Computed values

## CaLa in P4/nmm
r2SCAN meta-GGA results
largest spin moment within a sphere: 0.06 μB

## RbMgCoCl5 in C2/c
r²SCAN+U+rVV10 results
electron density of states mass: 25 m_e
effective density of conduction states at 300 K: 3.2e+21 per cm³
distance to the next conduction band of its spin: 0.00 eV
hole mass: 15 m_e
hole density of states mass: 11 m_e
effective density of valence states at 300 K: 9.5e+20 per cm³

## Sr2CaSi6 in P6/mmm
r2SCAN meta-GGA results
permittivity at 633 nm (ε1): -9.0
permittivity at 633 nm (ε2): 4.2

## Ra2CuV2F12 in P1
r²SCAN+U shifted to the HSE06 gap results
refractive index at long wavelengths: 1.58
electronic permittivity: 2.49
refractive index at 589 nm: 1.60
birefringence at long wavelengths: 0.034
birefringence at 589 nm: 0.048
Abbe number: 35

## Na2Co2MnO6 in C2/m
r²SCAN+U results
net magnetic moment: 0.27 μB/atom

## Nb2BeGe in P2_1/m
r2SCAN meta-GGA results
plasma frequency: 3.50 eV
rms Fermi velocity: 5.54 ×10⁵ m/s
resistivity times mean free path: 23.0 ×10⁻¹⁶ Ω m²
lowest plasma frequency: 3.10 eV
highest plasma frequency: 3.77 eV
resistivity times mean free path along best axis: 21.3 ×10⁻¹⁶ Ω m²

## CsYCdSe3 in Cmcm
r²SCAN+rVV10 results
hole mass (along a): 0.36 m_e
hole mass (along c): 1.6 m_e
hole mass (along b): 3.6 m_e

## InTaO4 in C2/m
r2SCAN meta-GGA results
quadrupole coupling size (Ta): 326 MHz
highest NQR line (Ta): 66.5 MHz

## EuRuTeO6 in P-31c
r2SCAN meta-GGA results
formation energy: -1.75 eV/atom

## La6Ru2PdBr3 in C2/m
r²SCAN+rVV10 results
mean interband ε2 from 800 to 2500 nm: 14

## IrP3O9 in P-1
r2SCAN meta-GGA results
elastic constant (C44): 57.6 GPa
elastic constant (C55): 49.3 GPa
elastic constant (C66): 19.0 GPa
elastic constant (C14): -17.6 GPa
elastic constant (C15): -6.3 GPa
elastic constant (C16): -2.3 GPa

## Tl3VBr7 in C2
r²SCAN+U+rVV10 results
site moments (V): 1.78 μB

## BaAgScSe3 in P21/m
r²SCAN+rVV10 results
electrons per atom (filled shells, Ag 4d): 9.8
band centre from the valence band top (filled shells, Ag 4d): -4.16 eV
electrons per atom (filled shells, Ba 5p): 6.0
band centre from the valence band top (filled shells, Ba 5p): -13.06 eV
electrons per atom (filled shells, Sc 3d): 1.6
electrons per atom (filled shells, Se 4p): 5.0

## ScHfAl2 in Cmmm
r2SCAN meta-GGA results
shear modulus: 63.0 GPa
Young's modulus: 156 GPa
Poisson ratio: 0.24
density: 6.09 g/cm³
hydrostatic bulk modulus: 98.1 GPa
universal anisotropy index: 0.96

## Cs4Ni3F10 in Cmce
r²SCAN+U results
mean Bader basin volume (Cs): 33.4 Å³
mean Bader basin volume (Ni): 8.8 Å³
mean Bader basin volume (F): 14.4 Å³

## Cu5Al2 in Cccm
r2SCAN meta-GGA results
field gradient Vzz (Al): -1.72 ×10²¹ V/m²
field gradient's asymmetry (Al): 0.67
quadrupole coupling size (Al): 6.10 MHz
highest NQR line (Al): 1.70 MHz

## Co2PdGa3 in P4/mmm
r2SCAN meta-GGA results
mean Bader charge (Co): -0.30 e
mean Bader charge (Pd): -0.55 e
mean Bader charge (Ga): 0.39 e

## Ca2MoO4F in C2/m
r²SCAN+U results
Curie Weiss temperature: 17 K

## ZrPd4Au4 in I4/mmm
r2SCAN meta-GGA results
shear modulus: 54.1 GPa
Young's modulus: 147 GPa
Poisson ratio: 0.35
density: 14.5 g/cm³
hydrostatic bulk modulus: 166 GPa
universal anisotropy index: 0.56

## TaSb2 in I4/mcm
r2SCAN meta-GGA results
states at the Fermi level: 0.59 per eV per atom

## Nb7Fe6B8 in P6/m
r2SCAN meta-GGA results
electrons per atom (filled shells, Nb 4d): 4.2
band centre from the Fermi level (filled shells, Nb 4d): -3.19 eV
electrons per atom (filled shells, Fe 3d): 6.7
band centre from the Fermi level (filled shells, Fe 3d): -2.30 eV
electrons per atom (filled shells, B 2p): 2.6
band centre from the Fermi level (filled shells, B 2p): -4.35 eV

## Pt2Cu3Zn3 in Pmmm
r2SCAN meta-GGA results
calculated band gap with spin-orbit coupling: 0.00 eV

## Mg8Ni4B in Fd-3m
r2SCAN meta-GGA results
mean Bader basin volume (Mg): 7.4 Å³
mean Bader basin volume (Ni): 34.8 Å³
mean Bader basin volume (B): 10.6 Å³

## DyZrSb in I4/mmm
r²SCAN+rVV10 results
formation energy: -0.96 eV/atom

## Sr3Fe2(SeO3)6 in R-3c
r²SCAN+U results
electron density of states mass: 21 m_e
effective density of conduction states at 300 K: 2.4e+21 per cm³
distance to the next conduction band of its spin: 0.00 eV
distance to the conduction bottom of the other spin: 0.15 eV
hole mass: 19 m_e
hole density of states mass: 14 m_e

## ordered ZrBr1.5Cl1.5 in Pm
r²SCAN+rVV10 results
mean electron effective mass: 2.00 m_e

## C12H15Cl3 in P-1
r²SCAN+rVV10 results
electron mass (at 6° from b): 2.2 m_e
electron mass (at 19° from a): 3.3 m_e
electron mass (at 6° from the normal to the ab plane): 10 m_e

## Co4Nb2O9 in P-3c1
r²SCAN+U shifted to the HSE06 gap results
onset of direct absorption at 1 per μm: 3.53 eV
calculated onset above band gap: 0.04 eV
onset of direct absorption at 10 per μm: 4.19 eV
direct absorption at 589 nm: 0.00 per μm
efficiency of an ideal solar cell 0.5 μm thick by direct absorption: 1.2 %

## Zr3Rh7Si4 in C2/m
r2SCAN meta-GGA results
reflectance (450 nm): 52 %
reflectance (550 nm): 53 %
reflectance (633 nm): 55 %
reflectance (650 nm): 55 %

## Ca2Mg4Zn3 in C2/m
r2SCAN meta-GGA results
mean Bader charge (Ca): 1.30 e
mean Bader charge (Zn): -1.48 e

## CsBiSn2Br8 in P-1
r²SCAN+rVV10 results
field gradient Vzz (Cs): -8.96 ×10²¹ V/m²
field gradient's asymmetry (Cs): 0.94
quadrupole coupling size (Cs): 0.743 MHz
highest NQR line (Cs): 0.144 MHz
field gradient Vzz (Bi): 14.1 ×10²¹ V/m²
field gradient's asymmetry (Bi): 0.55

## NaGd(SO4)2 in P21/m
HSE06 hybrid DFT results
calculated band gap: 7.16 eV